Simulation summary

The reaction BuSH → SBu* + H* (by S-H scission; BuSH = butanethiol) on bare Cu(100) (1.01 nm² cell, gas at 10 Pa) was studied in transition-state theory on rev-vdW-DF2//r²SCAN+rVV10 (remark: this method missed its lab check on sticking probabilities), where its Arrhenius activation energy of the reaction from the adsorbed state (250 °C) equals 0.30 eV, its log10 of the rate constant of the reaction from the adsorbed state in s⁻¹ (250 °C) equals 10.2, its log10 of the reverse rate constant in s⁻¹ (250 °C) equals 1.0 and its log10 of the reaction probability per collision (250 °C) equals 0.0.

Within transition-state theory on HSE06-D3(BJ)//r²SCAN+rVV10, the reaction O-H* + HfCp2Me2 → O-Hf(C5H5)2Me* + CH4 (HfCp2Me2 = bis(cyclopentadienyl)dimethylhafnium) at a full inhibitor layer of (dimethylamino)trimethylsilane (bound by SiMe3(NMe2) + H* → SiC3H9* + C2H7N; 2.8 per nm²) on a-SiO$_2$ with a surface OH coverage of 4.1 per nm² (surface cell area 1.45 nm², p = 10 Pa) (remark: not checked against measurements; an upper limit; from a constrained structure, not a true saddle; one patch of a glass that a learned potential made; the slab has a lower form; the true top may be higher; with estimated vibrations) is found to have a Arrhenius activation energy of the reaction from the adsorbed state (250 °C) of 2.60 eV, a log10 of the rate constant of the reaction from the adsorbed state in s⁻¹ (250 °C) of -13.0 and a log10 of the reaction probability per collision (250 °C) of -25.6.

The reaction Ru(tmm)(CO)2* + H2 → Ru(tmm)(CO)2(H2) (which leaves the surface) on amorphous Si3N4 with 4.3 NH2 and 4.3 NH per nm², carrying the product of Ru(tmm)(CO)3 → Ru(tmm)(CO)2* + CO (surface cell area 1.16 nm², p = 10 Pa) was studied in transition-state theory on r²SCAN+rVV10 (remark: not checked against measurements; a higher saddle may lie on the way; its edge-sharing tetrahedra may be unusually reactive; one patch of a glass that a learned potential made; the slab has a lower form), where its Arrhenius activation energy of the reaction from the adsorbed state (250 °C) equals 0.98 eV, its log10 of the prefactor of the reaction from the adsorbed state in s⁻¹ (250 °C) equals 12.8, its log10 of the rate constant of the reaction from the adsorbed state in s⁻¹ (250 °C) equals 3.4, its log10 of the reverse rate constant in s⁻¹ (250 °C) equals 6.7 and its log10 of the reaction probability per collision (250 °C) equals -9.7.

The reaction C3H9Si* + H2 → C3H10Si + H* at a full inhibitor layer of (dimethylamino)trimethylsilane (bound by SiMe3(NMe2) + H* → SiC3H9* + C2H7N; 2.7 per nm²) on amorphous WO3 with 4.1 OH per nm² (a model of tungsten's native oxide) (1.46 nm² cell, gas at 10 Pa) was studied in transition-state theory on rev-vdW-DF2//r²SCAN+rVV10 (remark: r2SCAN+rVV10 missed its lab check on layers' densities and losses; a higher saddle may lie on the way; one patch of a glass that a learned potential made), where its Arrhenius activation energy of the reaction from the adsorbed state (250 °C) equals 2.24 eV, its log10 of the rate constant of the reaction from the adsorbed state in s⁻¹ (250 °C) equals -10.5, its log10 of the reverse rate constant in s⁻¹ (250 °C) equals 2.4 and its log10 of the reaction probability per collision (250 °C) equals -23.5.

The reaction [C5H7O2]* + Mo(PhEt)2 → [C5H7O2]Mo(PhEt)* + PhEt (Mo(PhEt)2 = bis(ethylbenzene)molybdenum) at a full inhibitor layer of acetylacetone (enol) (bound by Hacac + OH* → C5H7O2* + H2O; 3.6 per nm²) on amorphous Al2O3 with 7.2 OH per nm² (1.11 nm² cell, gas at 10 Pa) was studied in transition-state theory on rev-vdW-DF2//r²SCAN+rVV10 (remark: not checked against measurements; crowded by its periodic images; from a constrained structure, not a true saddle; one patch of a glass that a learned potential made; the slab has a lower form; the top may be a constrained point on the way into the layer; the true top may be higher; with estimated vibrations), where its Arrhenius activation energy of the reaction from the adsorbed state (250 °C) equals 2.47 eV and its log10 of the rate constant of the reaction from the adsorbed state in s⁻¹ (250 °C) equals -11.5.

Within transition-state theory on r²SCAN+rVV10, the reaction [C4H3N]H* + HfCp(NMe2)3 → [C4H3N]Hf(C5H5)(NMe2)2* + HNMe2 (HfCp(NMe2)3 = (cyclopentadienyl)tris(dimethylamido)hafnium) at a full inhibitor layer of pyrrole (bound by pyrrole → C4H4N* + ½ H2; 4.7 per nm²) on bare (110) face of tungsten (surface cell area 1.48 nm², p = 10 Pa) (remark: not checked against measurements; an unconfirmed saddle; with estimated vibrations) is found to have a Arrhenius activation energy of the reaction from the adsorbed state (250 °C) of 1.43 eV, a log10 of the prefactor of the reaction from the adsorbed state in s⁻¹ (250 °C) of 8.2, a log10 of the rate constant of the reaction from the adsorbed state in s⁻¹ (250 °C) of -5.6, a log10 of the reverse rate constant in s⁻¹ (250 °C) of 10.0 and a log10 of the reaction probability per collision (250 °C) of -15.6.

Within transition-state theory on r²SCAN+rVV10, the reaction nPrCOOH → C4H7O* + O* + H* (in which further bonds part too; nPrCOOH = butanoic acid) on bare (110) face of molybdenum (surface cell area 1.12 nm², p = 10 Pa) (remark: this method missed its lab check on sticking probabilities) is found to have a Arrhenius activation energy of the reaction from the adsorbed state (250 °C) of 0.30 eV, a log10 of the prefactor of the reaction from the adsorbed state in s⁻¹ (250 °C) of 12.6, a log10 of the rate constant of the reaction from the adsorbed state in s⁻¹ (250 °C) of 9.6 and a log10 of the reaction probability per collision (250 °C) of 0.0.

The reaction N-H* + Ru(EtCp)2 → N-Ru(EtCp)* + EtCpH (Ru(EtCp)2 = bis(ethylcyclopentadienyl)ruthenium) on AlN(0001), with NH2 on three in four of the top Al atoms and NH3 on the rest (1.00 nm² cell, gas at 10 Pa) was studied in transition-state theory on r²SCAN+rVV10 (remark: this method missed its lab check on sticking probabilities; a lower path may exist; crowded by its periodic images; the polar slab has an unscreened field), where its Arrhenius activation energy of the reaction from the adsorbed state (250 °C) equals 3.41 eV, its log10 of the prefactor of the reaction from the adsorbed state in s⁻¹ (250 °C) equals 12.9 and its log10 of the rate constant of the reaction from the adsorbed state in s⁻¹ (250 °C) equals -20.0.